With r2SCAN+rVV10 with HSE06 band edges, we obtain for a CuBr(100) [F-43m]/ZnS(10-10) [P63mc] [4H polytype] stack a valence offset (film less substrate) of 1.08 eV and a conduction offset (film less substrate) of -0.170 eV.

Calculations on a La2O2S(0001) [P-3m1]/Ge4As2Te7(0001) [R-3m] stack with r2SCAN+rVV10 with HSE06 band edges yield a valence offset (film less substrate) of -1.33 eV.

Calculations on a VB2(10-12) [P6/mmm]/Li3Sb(110) [Fm-3m] stack, fit 2 with r2SCAN+rVV10 (remark: this method failed a lab check: work of separation) yield a work of separation of 1.72 J/m².

Calculations on B5BeZr3 in Cmcm, no. 63 with r2SCAN meta-GGA yield a formation energy of -0.94 eV/atom.

With r2SCAN+rVV10, we obtain for a BiI3(0001) [R-3]/SnSb2Te4(0001) [R-3m] stack a work of separation of 0.244 J/m², a shortest distance across of 4.09 Å and an interface dipole of -0.0310 eV.

With r2SCAN+rVV10, we obtain for a FeNi(001) [P4/mmm]/KNbO3(100) [Amm2] stack (remark: this method failed a lab check: work of separation) a work of separation of 0.736 J/m².

Calculations on the GaSb/InxAl1−xAs (x = 0.0625) interface, pseudomorphic on In0.535Al0.465As(001) with HSE06+SOC yield an electron barrier from the first layer into the second of -0.247 eV, a hole barrier from the first layer into the second of 1.25 eV, a calculated first layer's gap of 0.650 eV and a calculated second layer's gap of 1.65 eV.

Calculations on Ni3Sn-type Ni3Zr with r2SCAN meta-GGA yield a density of 8.65 g/cm³, an energy above competing phases of -32 meV/atom, a cohesive energy of 5.35 eV/atom and a states at Fermi level of 0.33 per eV per atom. In experiments on it, the density is 8.3 g/cm³.

Calculations on a GaF3(01-12) [R-3c]/CuInSe2(101) [I-42d] stack with r2SCAN+rVV10 yield a work of separation of 0.536 J/m², a shortest distance across of 2.21 Å and an interface dipole of 1.89 eV.

With r2SCAN+rVV10 with HSE06 band edges, we obtain for a Mg2SiO4(100) [Pnma]/PtS(110) [P42/mmc] stack a valence offset (film less substrate) of -3.20 eV and a conduction offset (film less substrate) of 2.01 eV.

With r2SCAN+rVV10, we obtain for 1L-α-In2Se3 (octahedral In down) contacted by NbS2 a unrelaxed work of separation of 0.261 J/m², a spacing of 3.27 Å, a work function of the contact of 6.30 eV and a change of vacuum level on adding the sheet of -1.54 eV.

Calculations on a Pt(111) [Fm-3m]/Er(0001) [P63/mmc] stack with r2SCAN+rVV10 yield a work of separation of 5.48 J/m², a shortest distance across of 2.62 Å and a contact potential of 2.35 eV.

Calculations on a SrF2(110) [Fm-3m]/ScF3(110) [Pm-3m] stack with r2SCAN+rVV10 with HSE06 band edges yield a valence offset (film less substrate) of -0.603 eV and a conduction offset (film less substrate) of -0.325 eV.

Calculations on a KMgF3(110) [Pm-3m]/Si3N4(10-10) [P63/m] stack with r2SCAN+rVV10 with HSE06 band edges yield a valence offset (film less substrate) of -4.00 eV and a conduction offset (film less substrate) of 0.00236 eV.

Calculations on a (021)-oriented surface of CoNi in Pbcm, no. 57 with r2SCAN meta-GGA yield a work function of 4.80 eV.

With r2SCAN+rVV10, we obtain for a MoS2(0001) [P63/mmc]/BiOF(001) [P4/nmm] stack a work of separation of 0.386 J/m², a shortest distance across of 3.10 Å and an interface dipole of -0.0563 eV.